DFT results

r2SCAN+rVV10 run on CsRb2Ag3Sb2 [R-3m, rhombohedral] finished: distance to the next valence band = 0.17 eV
r²SCAN run on CaRh2In5 [Immm, orthorhombic] finished: reflectance (450 nm) = 47 %, reflectance (550 nm) = 61 %, reflectance (633 nm) = 63 %, reflectance (650 nm) = 63 %